Simulation summary

formula	space group	system	theory	result	experiment
chalcopyrite ZnGeP2	-	-	HSEsol	formation energy -0.3 eV per atom	formation enthalpy -96.7 kJ/mol, or -0.251 eV/atom
ZrFe3Ge2	P63/mmc	-	r²SCAN, from the optical spectrum	plasma energy of the free electrons 3.36 eV	-
Sr2PrInTe5	Cmc21	-	r²SCAN+rVV10	formation energy -1.5 eV per atom	-
La3PtSi2	Pnma	-	GGA-PBEsol	volume 25 Å³ per atom	-
sulvanite-type Cu3TaS4	-	temperature: 300, mass of: Ta, mass: 50.9	Boltzmann equation in r²SCAN, with Ta's mass set to 50.9	share of the lattice thermal conductivity that is tunnelling between modes at 300 K by the Boltzmann equation in r2SCAN, with one element's mass changed 2.98 %; share of the heat-carrying phonons' scattering that is by four-phonon collisions at 300 K by the Boltzmann equation in r2SCAN, with one element's mass changed 9.6 %; free path beyond which half of the heat is carried at 300 K by the Boltzmann equation in r2SCAN, with one element's mass changed 53.4 nm; lattice thermal conductivity along a at 300 K by the Boltzmann equation in r2SCAN, with one element's mass changed 3.91 W/(m K); lattice thermal conductivity along b at 300 K by the Boltzmann equation in r2SCAN, with one element's mass changed 3.91 W/(m K); lattice thermal conductivity along c at 300 K by the Boltzmann equation in r2SCAN, with one element's mass changed 3.91 W/(m K)	-
SrP2	P21/c	-	AMSET (on HSE06's bands)	mobility of electrons in the photodiode 47.9 cm²/(V s); mobility of holes in the photodiode 19.4 cm²/(V s)	-
CdTi2O5	Cmcm	gap: HSE06, wavelength: 589, thickness: 500	r²SCAN with independent particles and HSE06's gap	spread of the onset of absorption between polarisations 0.46 eV; absorption coefficient at 589 nm 0.00 per μm; limiting solar efficiency of a film 500 nm thick 0.0 %; electronic permittivity by independent particles 3.65; Abbe number 32.8	-
Ti2Cu	I4/mmm	-	r²SCAN	density 5.80 g/cm³; energy above competing phases -19 meV/atom; cohesive energy 4.54 eV/atom; states at Fermi level 0.45 per eV per atom	-